DFT results

We ran r2SCAN+rVV10 on a top Mg atom (originally bonded to 5 Cl) on MgCl2(10-14) surface (1.56 nm² cell) and found that its Bader charge of the Mg atom is 1.74 e and its bond length from the Mg atom to its nearest bonded surface atom is 2.39 angstrom.
We ran r2SCAN+rVV10 on a top Mg atom (originally bonded to 5 O) carrying 2 Cl (the surface has 2 H on its O atoms) on pristine MgO(100) surface (1.41 nm² cell) (remark: a state may be metastable) and found that its Bader charge of the Mg atom is 1.72 e, its Σq_Bader over the ligands is -1.69 e, its Δz of the Mg atom (positive outward) is 1.20 angstrom, its bond length from the Mg atom to its nearest bonded surface atom is 1.98 angstrom and its number of surface atoms still bonded to the Mg atom is 2.